MgGeO$_{2}$(OH)$_{2}$ (space group P2$_{1}$, monoclinic) by r2SCAN+rVV10 => formation energy -1.90 eV per atom
Sc$_{2}$MnAlBi (space group P2$_{1}$, monoclinic) by r2SCAN+rVV10 => formation energy -0.51 eV per atom
Rh2WO7 (space group P21) by r2SCAN+rVV10 (remark: the magnetic order is undecided) => net magnetic moment 0.17 μB per atom
Cu2ZrRuO6 (space group P1) by r2SCAN meta-GGA => formation energy -1.72 eV per atom
Sc$_{2}$GaB$_{2}$ (space group P$\bar{3}$m1, trigonal) by r2SCAN meta-GGA (remark: the magnetic order is undecided) => net magnetic moment 0.00 μB per atom
Ag2HfGeO5 (space group Pbcn) by r2SCAN meta-GGA => density 7.18 g/cm³, energy above competing phases 93 meV/atom, cohesive energy 5.20 eV/atom
B$_{2}$SeS$_{2}$ (space group C2/c, monoclinic) by r2SCAN+rVV10 => volume 16.6 Å³ per atom
RbCl$_{4}$F$_{5}$ (space group I4/m, tetragonal) by r2SCAN meta-GGA => net magnetic moment 0.00 μB per atom
chromium arsenide (CrAs) (space group P4/nmm, tetragonal) by r2SCAN+rVV10 (remark: the magnetic order is undecided) => largest atomic moment 2.99 μB, magnetisation 0.00 T, size of the spin polarisation at Fermi level 0.00 %, lead of parallel spins over the best other order -3 meV per magnetic atom [expt.: CrAs (MnP type, Pnma): ordered moment 1.7 μB (for Cr, double helical order); CrAs (zincblende, F-43m): saturation magnetisation 0.704 T]
SrHf$_{2}$CoP$_{4}$ (space group P2/m, monoclinic) by r2SCAN meta-GGA => formation energy -1.05 eV per atom
Ti$_{6}$CO$_{2}$ (space group P$\bar{3}$1m, trigonal) by r2SCAN meta-GGA => net magnetic moment 0.00 μB per atom
Cs$_{3}$Na$_{2}$Mn$_{2}$F$_{9}$ (space group I4/mmm, tetragonal) by r2SCAN+U => shear modulus 22 GPa, Young's modulus 58 GPa
(CH3Cl)2(Cl2) (space group P21/c) by HSE06 hybrid DFT => calculated band gap 4.39 eV
CuAg$_{2}$P (space group Cmcm, orthorhombic) by r2SCAN+rVV10 => volume 16.0 Å³ per atom
AuBO2 (space group P21) by r2SCAN meta-GGA => volume 10.9 Å³ per atom
Nb$_{5}$N$_{4}$ (space group Cm, monoclinic) by r2SCAN meta-GGA => formation energy -1.20 eV per atom
SnGeO$_{4}$ (space group Cmmm, orthorhombic) by r2SCAN+rVV10 => calculated band gap 1.41 eV
zinc pyrovanadate (Zn$_{2}$V$_{2}$O$_{7}$) (space group P$\bar{1}$, triclinic) by r2SCAN meta-GGA => formation energy -2.19 eV per atom
(20$\bar{2}$3)-oriented Ti$_{4}$SiN$_{3}$ surface (space group P6$_{3}$/mmc, hexagonal) by r2SCAN meta-GGA => surface energy 1.98 J/m²
CuCrF$_{8}$ (space group I4/m, tetragonal) by r2SCAN+U+rVV10 => volume 13.2 Å³ per atom
ScWAs$_{3}$ (space group Cmc2$_{1}$, orthorhombic) by r2SCAN+rVV10 => density 8.24 g/cm³, energy above competing phases 237 meV/atom, cohesive energy 4.82 eV/atom, states at Fermi level 0.28 per eV per atom
Sc$_{2}$Ti$_{3}$Be$_{2}$B$_{8}$N$_{2}$ (space group P$\bar{3}$m1, trigonal) by GGA-PBEsol => bulk modulus 238 GPa
ilmenite CdSnO3 (space group R-3) by HSE06 hybrid DFT => calculated band gap 2.79 eV [expt.: band gap 3.07 eV (ilmenite)]
ZrNbFe$_{2}$Co$_{2}$AlSn (space group P$\bar{4}$m2, tetragonal) by r2SCAN+rVV10 => density 8.14 g/cm³, energy above competing phases 116 meV/atom, cohesive energy 5.26 eV/atom, states at Fermi level 0.31 per eV per atom